First-principles data

With r²SCAN, we obtain for an O atom (neighbours Ga at 1.91 Å (which has 4 O), Ga at 1.94 Å (4 O), In at 2.20 Å (5 O), Zn at 2.24 Å (4 O); 3.59 Å from the defect) at an O vacancy (charge 0; the missing O was bonded to 1 In, 1 Ga and 2 Zn; nearest metals Ga at 1.7 Å, Zn at 1.8 Å, Zn at 2.3 Å, In at 2.4 Å and Zn at 3.2 Å) in amorphous InGaZnO4 (a-InGaZnO4) (remark: not checked against measurements; a learned potential made the glass; with the core hole its sign may differ) an initial-state O 1s binding energy relative to the average for oxygen in the defect-free film of 0.93 eV and an initial-state oxygen 1s core-electron binding energy minus that of the same atom without the defect of 0.53 eV.